crystal; case; method; remark; isotropic ⁷³Ge hyperfine coupling a [MHz]; axial ⁷³Ge hyperfine coupling b (A∥ = a + 2b) [MHz]
diamond-cubic Ge; (S_Ge + In_Ge) complex, at the measured lattice, charge 0, spin 1/2, about C3v symmetry, nucleus: Ge with 3 Ge at 2.45 Å and 1 S at 2.47 Å, with the most spin, mean of 3 alike; PBEsol on HSE06 geometries; "the cell is far too small for this state; sensitive to the k-mesh; the isotropic part lacks core polarization"; -38.3; -3.76
α-quartz GeO₂; (N_O + Al_Ge) complex, charge +1, spin 1/2, about C1 symmetry, nucleus: Ge with 4 O at 1.72 to 1.88 Å, 2.92 Å from the atom with the most spin; PBEsol on HSE06 geometries; the isotropic part lacks core polarization; 5.01; -0.32